orthorhombic Ta3VIr2Co4 (space group Amm2, No. 38) by LDA (remark: doubtful: it includes the strain energy of another functional's geometry) -> energy of mixing ΔE_mix (reference states: Ta2IrCo2 and V2IrCo2, both in space group P4/mbm) 15.01 meV/atom
TaV3Ir2Co4 (space group Amm2) by SCAN+rVV10 (remark: doubtful: it includes the strain energy of another functional's geometry) -> energy of mixing ΔE_mix (reference states: Ta2IrCo2 and V2IrCo2, both in space group P4/mbm) 22.52 meV/atom